First-principles data

compound; space group; measured; method; superconducting critical temperature T_c (anisotropic Migdal–Eliashberg) [K]
tetragonal lanthanum palladium silicide LaPdSi3; I4mm; superconducting temperature = 2.6 K (BaNiSn3 type); anisotropic Eliashberg theory in PBEsol; 0.4
tetragonal lithium indium selenide LiIn4Se5; I4/m; -; anisotropic Eliashberg theory in PBEsol; 2.6
Li2PdH3; Immm; -; anisotropic Eliashberg theory in PBEsol; 14.4
rhombohedral yttrium scandium zirconium nitride YScZr2N4; R-3m; -; anisotropic Eliashberg theory in PBEsol; 1.2